Relaxed structures from a DFT study of an In vacancy near the interface of Al2O3 on In0.5Ga0.5As(110)

They can include metastable forms and reference structures, such as a clean host or a free molecule. Learned potentials proposed many of the starting structures, and made any amorphous part.

A periodic cell (Al60As54Ga30H4In23O90, charge +1), relaxed in r2SCAN:
261
Lattice="11.849 0 0 0 12.4576 0 0.4713 -0.3127 30.4117" pbc="T T T"
As 1.607 8.139 0.173
As 7.339 8.219 0.232
As 1.64 12.33 0.29
As 7.794 4.144 0.441
Ga 3.031 6.08 0.477
Ga 9.105 1.907 0.66
Ga 2.803 1.997 0.73
Ga 8.91 6.422 0.686
Ga 8.961 10.018 0.74
Ga 2.757 10.194 0.742
As 7.785 12.255 0.804
H 8.601 12.302 2.081
In 0.264 4.121 2.216
In 0.298 8.194 2.448
As 4.546 1.95 2.478
In 6.112 4.063 2.512
In 0.198 12.35 2.487
As 10.529 2.037 2.645
As 10.471 6.172 2.57
In 6.242 8.34 2.595
As 4.356 10.149 2.634
As 10.474 10.222 2.656
In 5.917 12.24 2.692
As 3.995 5.707 2.76
As 2.232 4.388 4.08
As 1.739 0.085 4.625
Ga 3.231 2.1 4.572
As 7.68 4.079 4.61
Ga 9.158 6.065 4.719
As 7.735 8.166 4.722
As 1.65 8.411 4.701
Ga 9.044 10.31 4.692
Ga 3.049 10.438 4.741
As 7.646 12.386 4.678
Ga 9.085 2.009 4.75
Ga 3.119 6.516 4.966
In 11.936 0.166 6.697
As 4.462 2.105 6.721
As 10.54 2.415 6.684
In 6.103 4.145 6.71
As 4.486 10.405 6.729
As 10.418 10.421 6.732
In 6.08 0.027 6.779
As 10.53 5.96 6.778
In 11.887 8.204 6.773
In 6.093 8.32 6.778
As 4.523 6.25 6.892
As 1.537 4.202 8.427
As 1.723 0.039 8.748
Ga 9.118 2.089 8.682
As 7.689 0.04 8.825
Ga 2.993 2.185 8.764
As 7.659 4.132 8.817
Ga 9.083 6.16 8.78
As 1.722 8.303 8.778
As 7.734 8.3 8.797
Ga 3.07 10.38 8.755
Ga 9.042 10.406 8.781
Ga 2.992 6.132 8.852
In 0.237 4.144 10.704
In 11.99 0.039 10.845
As 4.408 2.105 10.846
As 10.393 2.126 10.836
As 4.457 6.222 10.836
In 6.073 8.273 10.843
As 4.498 10.394 10.761
As 10.386 10.41 10.839
In 6.049 0.045 10.875
In 6.057 4.136 10.893
As 10.404 6.201 10.886
In 11.975 8.304 10.862
Ga 3.176 10.357 12.843
Ga 8.921 10.396 12.83
As 1.775 -0.039 12.901
Ga 9.02 2.082 12.919
As 1.754 4.136 12.886
Ga 3.12 6.2 12.89
As 1.768 8.304 12.902
As 7.626 8.274 12.943
As 7.6 0.053 12.982
Ga 3.125 2.054 12.987
As 7.617 4.155 13.007
Ga 9.021 6.202 12.951
In 11.87 -0.082 14.848
As 10.262 10.338 14.846
As 4.597 10.44 14.844
As 10.464 2.082 14.949
In 11.962 8.375 14.947
In 12.052 4.135 14.996
As 4.385 6.201 14.99
As 10.446 6.22 14.994
In 6.01 8.249 15.035
As 4.453 2.04 15.133
In 6.015 4.118 15.124
In 6.253 0.043 15.283
Ga 2.612 6.478 16.692
Ga 3.061 10.371 16.724
As 1.614 -0.056 16.905
Ga 8.915 10.281 16.918
Ga 2.801 2.062 17.008
As 7.93 3.859 16.974
Ga 9.03 6.047 17.009
As 1.422 8.545 17.139
As 7.574 8.085 17.157
Ga 9.608 1.795 17.292
As 1.489 4.288 17.294
As 7.818 0.012 17.418
H 4.041 10.526 17.958
H 7.177 3.997 18.282
O 3.569 6.638 18.336
O 10.319 9.991 18.277
O 10.824 2.826 18.447
O 3.391 1.454 18.888
O 9.972 5.551 18.855
O 10.457 0.491 19.026
O 4.973 4.061 19.136
Al 11.338 4.445 19.095
Al 10.966 11.347 19.199
Al 2.093 0.143 19.278
Al 3.781 5.278 19.404
Al 3.846 7.839 19.589
Al 7.025 8.439 19.607
O 5.145 9.02 19.565
Al 9.726 9.097 19.712
O 8.035 9.869 19.675
O 0.778 11.183 19.712
O 8.746 7.655 19.867
Al 11.158 1.823 19.961
Al 4.013 2.677 19.99
O 6.254 11.56 20.056
O 2.763 4.076 20.231
O 3.182 11.274 20.238
O 1.096 1.359 20.269
Al 8.989 6.023 20.252
Al 4.84 10.609 20.312
O 5.923 2.29 20.409
Al 6.234 4.006 20.393
O 0.694 5.691 20.411
O 2.279 8.359 20.354
O 7.337 5.379 20.535
O 4.507 6.49 20.531
Al 1.863 10.105 20.525
O 10.924 3.601 20.738
O 11.269 8.534 20.657
Al 6.302 0.666 20.755
O 10.055 10.742 20.755
Al 8.084 11.19 20.761
Al 0.769 7.386 20.897
O 8.033 0.517 21.104
O 6.68 7.94 21.381
Al 1.648 4.603 21.498
Al 5.928 6.311 21.606
O 10.655 1.184 21.689
O 3.535 2.134 21.674
Al 1.843 1.775 21.8
O 5.438 4.486 21.921
O 9.811 5.923 21.875
Al 11.154 9.944 21.969
O 5.234 0.402 22.079
O 1.162 9.964 22.144
O 4.96 10.177 22.09
Al 8.995 1.397 22.232
Al 10.195 4.189 22.248
O 7.74 10.475 22.391
O 1.124 3.19 22.53
Al 6.435 9.245 22.538
O 8.726 3.132 22.613
O 2.611 5.43 22.72
O 0.551 7.072 22.71
O 1.4 0.484 22.961
Al 4.806 1.962 22.995
Al 10.61 7.141 23.006
Al 11.452 0.41 23.061
O 5.187 6.583 23.176
O 10.396 8.87 23.173
Al 4.742 11.592 23.23
Al 4.313 5.016 23.341
O 11.008 11.231 23.299
O 8.913 0.425 23.715
O 11.114 4.373 23.734
Al 1.94 9.651 23.703
O 2.872 8.171 23.823
O 6.433 1.954 23.895
Al 1.945 6.609 23.915
Al 7.933 11.37 23.949
O 4.254 3.403 24.049
Al 7.574 3.293 24.115
O 3.188 10.878 24.125
O 4.076 0.72 24.16
O 6.116 8.732 24.175
O 6.232 11.668 24.2
Al 0.452 2.982 24.316
O 11.163 1.545 24.376
Al 4.51 7.644 24.399
Al 2.333 0.547 24.485
O 10.112 6.707 24.631
Al 10.69 10.023 24.595
O 6.891 4.739 24.669
O 3.587 6.02 24.915
O 0.675 9.67 24.906
O 2.044 2.217 24.967
O 8.834 10.254 24.961
Al 9.485 1.267 25.229
Al 5.989 0.661 25.268
Al 11.218 5.323 25.273
O 8.8 2.908 25.354
O 0.892 6.388 25.395
Al 3.672 2.776 25.582
O 12.079 3.831 25.878
Al 6.536 8.508 25.892
O 2.046 -0.223 26.04
O 7.696 0.455 25.968
Al 3.306 10.994 25.957
O 7.501 7.007 26.071
O 4.802 8.178 26.124
Al 9.251 7.022 26.158
O 5 1.792 26.344
Al 6.825 5.307 26.299
O 4.9 11.446 26.329
O 10.749 10.295 26.372
Al 3.767 5.598 26.642
O 2.977 3.978 26.741
O 10.17 5.634 26.767
O 2.5 9.688 26.824
Al 0.634 9.931 26.761
Al 8.96 10.086 26.789
O 10.057 1.396 26.885
O 7.112 9.806 26.938
O 5.354 5.442 27.109
Al 1.17 6.807 27.141
Al 8.959 3.037 27.158
Al 1.312 3.658 27.286
O 9.425 8.355 27.3
O 2.888 6.947 27.446
O 7.709 4.299 27.492
Al 3.722 8.552 27.517
O 12.134 8.263 27.585
Al 7.901 0.327 27.733
Al 5.731 10.717 27.708
Al 1.741 0.304 27.799
O 0.918 1.946 27.798
O 0.716 5.272 27.959
O 0.478 11.442 27.954
O 9.059 11.451 27.989
Al 4.945 1.201 28.084
Al 11.067 1.837 28.236
O 6.261 -0.137 28.311
O 3.362 0.581 28.271
O 8.015 1.979 28.282
O 10.382 3.489 28.324
Al 10.83 5.194 28.351
O 4.71 9.563 28.511
Al 10.654 8.231 28.617
Al 10.709 11.463 28.79
Al 6.927 3.31 28.858
O 5.406 2.556 29.045
O 10.479 6.588 29.363
O 10.696 0.694 29.508
O 10.568 9.784 29.498
H 4.789 5.854 29.996
As 2.136 3.717 30.39

A periodic cell (Al60As54Ga30H4In23O90, charge +1), relaxed in r2SCAN:
261
Lattice="11.849 0 0 0 12.4576 0 0.4713 -0.3127 30.4117" pbc="T T T"
As 1.641 8.219 0.215
As 7.369 8.244 0.235
As 1.644 12.425 0.341
As 7.805 4.135 0.451
As 1.56 4.148 0.572
Ga 3.068 6.166 0.594
Ga 9.089 1.915 0.692
Ga 8.906 6.425 0.696
Ga 8.94 10.035 0.751
Ga 2.749 10.283 0.844
As 7.732 12.296 0.841
Ga 2.719 2.063 1.012
H 8.536 12.297 2.126
In 6.117 4.156 2.527
In 0.289 8.202 2.464
In 6.065 8.186 2.525
In 0.195 12.362 2.537
As 10.422 6.212 2.633
As 4.421 10.259 2.641
As 10.457 1.991 2.729
As 4.438 2.128 2.74
As 4.418 6.147 2.673
As 10.474 10.242 2.651
In 0.155 4.108 2.795
In 5.851 12.409 2.758
As 7.681 4.077 4.625
As 7.678 8.241 4.619
As 1.733 -0.042 4.682
Ga 9.058 6.142 4.709
As 1.747 8.202 4.652
Ga 3.059 10.295 4.704
Ga 9.038 10.298 4.669
As 7.633 12.375 4.702
Ga 9.048 1.978 4.803
Ga 3.063 2.072 4.831
Ga 3.121 6.112 4.779
As 1.642 4.127 5.18
In 11.91 0.088 6.704
As 10.524 2.358 6.721
In 6.113 4.106 6.719
As 10.458 5.997 6.729
As 4.559 6.215 6.748
In 11.932 8.168 6.676
In 6.113 8.287 6.695
As 4.459 10.33 6.723
As 10.407 10.361 6.712
As 4.541 2.009 6.788
In 6.091 12.357 6.792
As 1.657 4.127 8.29
As 1.715 -0.021 8.745
Ga 9.085 2.001 8.678
Ga 3.073 6.138 8.692
As 1.715 8.245 8.729
Ga 3.059 10.322 8.742
As 7.688 -0.054 8.835
Ga 3.063 2.073 8.751
As 7.671 4.071 8.816
Ga 9.052 6.124 8.755
As 7.702 8.248 8.758
Ga 9.05 10.323 8.767
In 11.97 4.087 10.609
In 11.998 -0.034 10.843
As 10.372 2.029 10.816
As 4.436 6.152 10.764
As 10.388 6.178 10.841
In 6.051 8.216 10.802
In 11.993 8.254 10.825
As 4.482 10.333 10.75
As 10.39 10.342 10.826
In 6.034 -0.015 10.867
As 4.411 2.053 10.857
In 6.057 4.089 10.873
As 1.727 4.088 12.77
Ga 3.098 6.154 12.826
Ga 3.172 10.311 12.829
Ga 8.915 10.351 12.808
As 1.77 -0.09 12.903
Ga 9.007 2.045 12.927
Ga 9.01 6.158 12.931
As 7.613 8.221 12.907
As 1.763 8.255 12.879
As 7.598 0.005 12.967
Ga 3.101 2.014 12.971
As 7.61 4.111 12.989
In 11.859 -0.129 14.842
As 10.255 10.287 14.827
As 4.585 10.39 14.836
As 10.458 2.035 14.944
In 12.037 4.097 14.94
As 4.373 6.157 14.937
In 11.95 8.327 14.914
As 10.432 6.175 14.969
In 6.007 8.205 15.007
As 4.439 2.011 15.113
In 6.011 4.084 15.111
In 6.227 0.006 15.259
Ga 2.615 6.461 16.66
Ga 3.035 10.333 16.709
As 1.611 -0.079 16.897
Ga 8.911 10.258 16.898
Ga 2.791 2.047 16.991
As 7.926 3.831 16.965
Ga 9.018 6.024 16.994
As 7.562 8.062 17.145
As 1.397 8.507 17.114
As 1.485 4.273 17.245
Ga 9.616 1.77 17.303
As 7.809 -0.016 17.385
H 4.004 10.466 17.951
H 7.162 3.983 18.265
O 3.571 6.634 18.31
O 10.313 9.991 18.267
O 10.832 2.824 18.436
O 9.963 5.546 18.839
O 3.385 1.453 18.875
O 10.453 0.493 19.008
O 4.973 4.061 19.125
Al 11.333 4.446 19.082
Al 10.963 11.347 19.188
Al 2.092 0.139 19.268
Al 3.784 5.281 19.389
Al 3.842 7.844 19.564
Al 7.021 8.443 19.6
O 5.144 9.025 19.561
Al 9.723 9.101 19.705
O 8.031 9.873 19.667
O 0.774 11.181 19.709
O 8.742 7.659 19.85
Al 11.157 1.824 19.954
Al 4.011 2.677 19.975
O 6.251 11.565 20.052
O 2.758 4.08 20.209
Al 8.982 6.027 20.236
O 3.182 11.274 20.23
O 1.094 1.356 20.258
O 2.273 8.36 20.334
Al 4.84 10.611 20.319
O 5.923 2.29 20.402
Al 6.231 4.007 20.388
O 0.688 5.691 20.392
O 7.332 5.382 20.52
O 4.503 6.497 20.512
Al 1.863 10.105 20.523
O 10.915 3.602 20.725
O 11.265 8.537 20.65
O 10.054 10.745 20.747
Al 6.299 0.668 20.76
Al 8.083 11.19 20.76
Al 0.764 7.387 20.886
O 8.032 0.517 21.102
O 6.679 7.944 21.375
Al 1.648 4.608 21.481
Al 5.92 6.317 21.595
O 10.652 1.182 21.676
O 3.537 2.141 21.662
Al 1.847 1.775 21.786
O 5.431 4.494 21.909
O 9.803 5.933 21.859
Al 11.156 9.946 21.965
O 5.228 0.404 22.08
O 1.167 9.962 22.142
O 4.96 10.181 22.094
Al 8.995 1.399 22.23
Al 10.183 4.199 22.23
O 7.742 10.475 22.39
O 1.123 3.192 22.509
Al 6.437 9.246 22.539
O 8.724 3.134 22.605
O 2.606 5.434 22.709
O 0.547 7.069 22.7
Al 11.452 0.412 23.049
O 1.4 0.495 22.956
Al 4.805 1.965 22.994
Al 10.604 7.145 22.998
O 5.18 6.591 23.164
O 10.399 8.874 23.171
Al 4.739 11.597 23.239
Al 4.308 5.023 23.333
O 11.015 11.234 23.293
O 8.918 0.429 23.714
O 11.113 4.393 23.703
Al 1.944 9.657 23.707
O 2.87 8.174 23.819
O 6.433 1.958 23.896
Al 1.943 6.612 23.91
Al 7.938 11.373 23.948
O 4.255 3.41 24.04
Al 7.579 3.294 24.115
O 3.189 10.885 24.132
O 4.064 0.733 24.157
O 6.121 8.732 24.175
O 6.239 11.679 24.195
Al 0.441 2.993 24.278
O 11.163 1.553 24.357
Al 4.51 7.647 24.397
Al 2.322 0.567 24.487
O 10.101 6.711 24.625
Al 10.698 10.029 24.596
O 6.907 4.748 24.66
O 3.583 6.02 24.906
O 0.677 9.669 24.907
O 2.035 2.241 24.97
O 8.846 10.263 24.96
Al 9.494 1.269 25.234
Al 5.996 0.66 25.281
Al 11.206 5.338 25.254
O 8.809 2.911 25.351
O 0.89 6.384 25.393
Al 3.685 2.78 25.577
O 12.045 3.832 25.838
Al 6.538 8.511 25.896
O 2.033 -0.201 26.039
O 7.71 0.461 25.972
Al 3.306 11.022 25.969
O 7.511 7.014 26.076
O 4.803 8.175 26.119
Al 9.262 7.035 26.17
O 5.004 1.798 26.345
Al 6.837 5.312 26.291
O 4.911 11.463 26.314
O 10.759 10.313 26.374
Al 3.77 5.608 26.639
O 2.981 3.982 26.735
O 10.206 5.661 26.775
O 2.502 9.707 26.825
Al 0.638 9.937 26.77
Al 8.969 10.099 26.793
O 10.092 1.417 26.882
O 7.12 9.82 26.927
O 5.36 5.44 27.087
Al 1.168 6.798 27.148
Al 8.975 3.046 27.156
Al 1.299 3.655 27.191
O 9.436 8.371 27.304
O 2.885 6.956 27.435
O 7.725 4.309 27.486
Al 3.721 8.561 27.513
O 12.139 8.262 27.594
Al 7.901 0.334 27.74
Al 5.736 10.73 27.699
Al 1.743 0.326 27.81
O 0.94 1.998 27.848
O 0.752 5.231 27.963
O 0.487 11.462 27.971
O 9.066 11.466 27.991
Al 4.942 1.215 28.099
O 6.262 -0.125 28.308
O 3.371 0.56 28.253
Al 11.073 1.857 28.261
O 8.032 1.987 28.278
O 10.385 3.504 28.326
Al 10.858 5.199 28.364
O 4.721 9.572 28.487
Al 10.654 8.244 28.637
Al 10.714 11.48 28.803
Al 6.944 3.319 28.857
O 5.418 2.58 29.033
O 10.515 6.593 29.373
O 10.696 0.708 29.525
O 10.574 9.807 29.506
H 4.565 5.746 29.826

A periodic cell (Al60As54Ga30H4In23O90, charge +2, net moment 1 μB), relaxed in r2SCAN:
261
Lattice="11.849 0 0 0 12.4576 0 0.4713 -0.3127 30.4117" pbc="T T T"
As 1.655 8.2 0.221
As 7.363 8.261 0.201
As 1.607 4.105 0.321
As 7.823 4.154 0.441
As 1.637 12.383 0.353
Ga 3.089 6.133 0.527
Ga 9.086 1.918 0.649
Ga 8.909 6.458 0.672
Ga 8.933 10.051 0.725
As 7.727 12.297 0.816
Ga 2.726 2.041 0.936
Ga 2.754 10.258 0.864
H 8.531 12.311 2.101
In 0.198 4.106 2.541
In 6.112 4.132 2.486
In 0.279 8.188 2.453
In 6.08 8.161 2.492
In 0.166 12.327 2.53
As 4.426 6.132 2.621
As 10.423 6.19 2.595
As 10.473 2.001 2.669
As 4.442 2.095 2.684
As 4.43 10.223 2.668
As 10.442 10.217 2.651
In 5.852 12.378 2.724
As 7.641 4.062 4.625
As 1.729 8.158 4.646
As 7.654 8.175 4.628
Ga 9.006 1.994 4.681
Ga 3.099 6.064 4.701
Ga 9.077 6.093 4.693
Ga 3.057 10.236 4.726
Ga 9.005 10.246 4.668
As 1.729 12.352 4.661
As 7.621 12.353 4.71
Ga 3.044 2.015 4.757
As 1.625 4.073 4.81
In 6.053 4.027 6.717
As 10.468 5.869 6.727
In 11.911 8.063 6.67
In 6.048 8.16 6.695
As 10.375 10.258 6.72
In 0.12 12.382 6.718
As 4.44 1.962 6.79
As 10.366 2.045 6.772
As 4.449 6.102 6.753
As 4.447 10.255 6.766
In 6.035 12.331 6.786
As 1.509 3.987 8.456
Ga 2.966 5.983 8.731
As 1.678 8.137 8.741
Ga 2.98 1.987 8.792
As 7.615 4.008 8.826
Ga 9.048 6.036 8.75
As 7.656 8.141 8.762
Ga 3.039 10.205 8.794
Ga 8.998 10.225 8.768
As 1.694 12.317 8.806
As 7.638 12.321 8.846
Ga 8.998 1.949 8.851
In 11.99 3.982 10.723
As 4.391 6.031 10.775
In 6.014 8.088 10.818
In 11.931 8.127 10.812
As 4.441 10.201 10.834
As 10.33 10.225 10.836
As 4.364 1.928 10.869
As 10.339 1.933 10.944
In 5.999 3.964 10.887
As 10.339 6.043 10.87
In 5.978 12.316 10.885
In 11.938 12.302 10.877
Ga 3.087 6.014 12.848
Ga 8.857 10.219 12.814
As 1.69 3.964 12.886
Ga 8.929 6.002 12.917
As 1.719 8.098 12.858
As 7.569 8.092 12.929
Ga 3.107 10.16 12.913
As 1.742 12.241 12.928
Ga 3.062 1.897 12.981
Ga 8.93 1.89 13.013
As 7.542 3.958 13.014
As 7.509 12.305 13.014
In 11.818 8.086 14.789
As 10.262 10.161 14.785
In 11.891 12.189 14.901
As 10.439 1.866 15.037
In 12.012 3.97 15.026
As 4.36 6.034 14.961
As 10.314 5.968 14.954
As 4.424 10.139 15.021
As 4.393 1.911 15.129
In 6.014 8.059 15.052
In 6 3.956 15.162
In 5.999 12.265 15.22
Ga 2.573 6.333 16.643
Ga 2.709 9.928 16.779
Ga 8.979 10.054 16.863
Ga 2.793 1.971 17.019
As 1.651 12.222 16.974
As 7.91 -0.174 17.08
As 7.932 3.706 17.053
Ga 9.024 5.92 17.063
As 1.048 8.164 17.076
As 7.578 7.956 17.193
As 1.494 4.174 17.29
Ga 9.719 1.79 17.423
O 3.562 6.696 18.235
H 3.477 9.519 18.191
O 10.371 10.04 18.255
H 7.19 3.803 18.37
O 10.888 2.902 18.494
O 3.413 1.505 18.889
O 9.978 5.579 18.861
O 10.459 0.576 18.968
O 4.992 4.157 19.104
Al 11.389 4.531 19.157
Al 11.018 11.419 19.153
Al 2.137 0.186 19.315
Al 3.833 5.415 19.391
Al 3.873 8.042 19.363
O 5.278 9.152 19.547
Al 7.077 8.529 19.623
O 8.087 9.971 19.64
Al 9.783 9.18 19.716
O 0.802 11.252 19.77
O 8.803 7.748 19.864
Al 11.197 1.898 19.993
Al 4.03 2.78 19.962
O 6.307 11.703 19.977
O 2.8 4.194 20.204
O 3.251 11.316 20.183
O 1.127 1.421 20.269
Al 9.004 6.11 20.254
O 2.292 8.418 20.281
Al 4.934 10.705 20.336
O 5.951 2.385 20.4
Al 6.253 4.107 20.365
O 0.688 5.742 20.376
O 4.561 6.691 20.406
O 7.355 5.476 20.498
Al 1.924 10.153 20.522
O 11.314 8.621 20.646
O 10.104 10.834 20.729
Al 6.34 0.767 20.77
O 10.949 3.663 20.77
Al 8.154 11.272 20.761
Al 0.805 7.455 20.857
O 8.079 0.607 21.083
O 6.751 8.031 21.388
Al 1.682 4.686 21.484
O 3.57 2.22 21.646
Al 5.912 6.44 21.55
O 10.683 1.229 21.667
Al 1.885 1.854 21.797
O 5.418 4.62 21.854
O 9.832 6.007 21.867
Al 11.218 10.027 21.955
O 5.253 0.466 22.063
O 1.228 10.028 22.143
O 5.025 10.264 22.089
Al 9.03 1.478 22.235
Al 10.204 4.279 22.256
O 7.786 10.567 22.381
O 1.164 3.271 22.512
O 8.752 3.207 22.612
Al 6.493 9.322 22.55
O 2.641 5.517 22.698
O 0.585 7.132 22.676
O 1.44 0.566 22.954
Al 4.833 2.033 22.986
Al 10.647 7.223 22.994
Al 11.492 0.482 23.051
O 5.192 6.69 23.131
O 10.444 8.953 23.154
Al 4.773 11.666 23.239
Al 4.346 5.109 23.32
O 11.06 11.305 23.286
O 8.957 0.502 23.709
O 11.149 4.464 23.716
Al 1.983 9.727 23.713
O 2.903 8.245 23.825
O 6.461 2.021 23.88
Al 1.977 6.687 23.902
O 4.291 3.486 24.019
Al 7.973 11.453 23.957
O 4.098 0.798 24.143
Al 7.599 3.36 24.119
O 3.235 10.947 24.13
O 6.161 8.807 24.178
O 6.271 11.747 24.187
O 11.197 1.631 24.349
Al 0.48 3.069 24.288
Al 4.544 7.723 24.391
Al 2.361 0.641 24.485
O 10.146 6.791 24.622
Al 10.733 10.097 24.588
O 6.913 4.811 24.654
O 3.629 6.088 24.898
O 0.711 9.741 24.905
O 2.076 2.314 24.958
O 8.881 10.33 24.951
Al 9.528 1.343 25.229
Al 6.012 0.717 25.283
O 8.834 2.98 25.349
Al 11.248 5.411 25.259
O 0.929 6.46 25.386
Al 3.718 2.869 25.565
O 12.091 3.905 25.849
Al 6.572 8.576 25.897
O 2.075 -0.132 26.032
O 7.736 0.52 25.957
Al 3.344 11.087 25.966
O 7.543 7.077 26.066
O 4.836 8.248 26.114
Al 9.293 7.102 26.16
O 5.019 1.864 26.337
Al 6.864 5.38 26.288
O 4.947 11.545 26.31
O 10.79 10.378 26.368
Al 3.804 5.682 26.635
O 3.012 4.058 26.73
O 10.229 5.723 26.766
O 2.535 9.777 26.821
Al 0.669 10.004 26.766
Al 9.001 10.163 26.785
O 10.119 1.482 26.876
O 7.152 9.888 26.923
O 5.392 5.513 27.091
Al 1.202 6.873 27.142
Al 9.003 3.115 27.153
Al 1.337 3.728 27.218
O 9.465 8.435 27.296
O 2.919 7.029 27.431
O 7.751 4.375 27.482
Al 3.756 8.63 27.506
O 12.171 8.333 27.593
Al 7.93 0.398 27.727
Al 5.77 10.799 27.695
Al 1.772 0.391 27.792
O 0.964 2.049 27.826
O 0.776 5.316 27.956
O 0.514 11.531 27.962
O 9.095 11.53 27.983
Al 4.961 1.276 28.092
O 6.291 -0.056 28.303
O 3.39 0.618 28.278
Al 11.102 1.92 28.252
O 8.056 2.05 28.262
O 10.415 3.568 28.322
Al 10.884 5.265 28.353
O 4.752 9.641 28.481
Al 10.682 8.303 28.628
Al 6.962 3.378 28.842
Al 10.74 11.536 28.794
O 5.437 2.642 29.021
O 10.532 6.653 29.366
O 10.711 0.768 29.517
O 10.593 9.863 29.503
H 4.612 5.798 29.779
